Simulation summary

PBEsol on HSE06 geometries predicts that P on Si's site next to Y on Hf's site in HfSiO4 [I41/amd] (charge -1, spin 1/2, about C1 symmetry, nucleus: Si with 4 O at 1.62 to 1.63 Å, 5.47 Å from the atom with the most spin) (remark: this charge is never the stable one) has an atomic spin population (Voronoi partitioning) of 0.001 electrons.